| Crystal | Case | Functional | Remark | Result |
|---|---|---|---|---|
| wurtzite GaN doped with 16.7% In on the cation sites | (0001) film, +1% epitaxial strain, one Ga<sub>40</sub>In<sub>8</sub>N<sub>48</sub> SQS supercell | PBEsol | not checked against measurements | stiffened longitudinal acoustic velocity along c 7.32 km s⁻¹ |
| hcp ruthenium | substitutional Co | RPBE | - | local magnetic moment on the solute atom 0.0 μB; ΔM<sub>tot</sub> (defective minus pristine cell) 0.0 μB |
| gas-phase dissociative ionization e⁻ + AlMe(iBu) → AlMe + iBu⁺ (rearranged) + 2 e⁻ | - | B2GP-PLYP-D3(BJ)//ωB97X-D3(BJ) | not checked against measurements | 0 K thermochemical threshold energy 8.17 eV |
| Al(CH<sub>3</sub>CH(CH<sub>2</sub>)CH<sub>3</sub>)3F/IrAl(110) (Al/Ir termination) | - | rev-vdW-DF2 | a bond is so stretched that an adsorbate may be little more than its pieces | net adsorbate charge (Bader partitioning of the electron density) -0.47 e; Δφ on adsorption at 1.79 nm² per adsorbate -0.70 eV; highest unscaled harmonic adsorbate frequency ω<sub>max</sub> 3006 1/cm |
| wurtzite GaN alloyed with Sr and Sn at 4.17% and 4.17% of the cation sites, respectively | relaxed lattice parameters and positions (zero stress), one Ga<sub>44</sub>Sr<sub>2</sub>Sn<sub>2</sub>N<sub>48</sub> SQS, no configurational averaging | HSE06 | not checked against measurements | a lattice parameter 3.229 Å; c-axis lattice parameter 5.235 Å |
| clean NiSi(010) slab (Miller indices referred to the Pnma cell with b shortest) | Br atom (bonded to Si, and to Ni of the surface) of intact adsorbed SiBr4, at a coverage of 0.89/nm² | r2SCAN+rVV10 | the thin slab distorts; the surface is metastable, as it has a lower form; at best metastable, as a reacted form is lower | r(Br-Si) 2.24 Å; Br–Ni(surf) bond length 2.57 Å; Δz above the uppermost heavy atom of the adsorbate-free surface 2.6 Å |
| amorphous oxide with a metal composition of In:Ga:Zn = 5:1:6 | O atom (bonded to 3 Zn at 1.89 to 1.91 Å), quenched sample no. 3, free of defects | r2SCAN with semicore states | such values missed their lab check; a learned potential made the glass | ¹⁷O NMR quadrupolar coupling parameter C_Q 3.32 MHz |
| gaseous YH(OMe) | name: hydrido(methoxo)yttrium | ωB97M-V//ωB97X-D3(BJ) | not checked against measurements | adiabatic IE 5.67 eV |